First-principles data

crystal & symmetry & case & method & result \\
\hline
Pt8Ni & I4/mmm & - & GAM & DOS within ~0.2 eV of EF 1.524 states/eV per atom; degree of spin polarisation around EF -40.99 %; maximum site-projected spin moment 0.942 μ_B \\
Ca3Pt4Si2(010) surface & C2/m & 8.5 Å slab & hybrid DFT (HSE06) & DOS within ~0.2 eV of EF 0.383 states/eV per atom \\
VHf2TaC4(11-20) surface & R-3m & 7.9 Å slab & DFT (r2SCAN) & DOS within ~0.2 eV of EF 0.257 states/eV per atom \\
NiPS & P21/c & (010) surface, 10.9 Å film & SOGGA & DOS within ~0.2 eV of EF 0.373 states/eV per atom \\